Calculated properties

BeCoLaP₂ [I4̄m2, no. 119] | DFT-r2SCAN | ΔH_f -0.90 eV/atom
B₄CdTi₃ [P6̄m2, no. 187] | DFT-r2SCAN | ΔH_f -0.84 eV/atom